Calculated properties

Task: estimate the r2SCAN+rVV10 result for the etch step (*N)2SiF2 + HF(g) + HF(g) → (*N)SiF3 + *NH + HF(g) (HF breaking the Si-N back bond, with a second HF as the proton's relay; once the site has reacted with 1 HF) on β-Si3N4(10-10) slab capped with 4.5 NH2/nm² and 4.5 NH/nm² (1.32 nm² cell) (remark: charges from the smooth valence density).
Answer: Bader charge of the reacting N atom at the transition state -2.04 e and Bader charge of the reacting Si atom at the transition state 3.17 e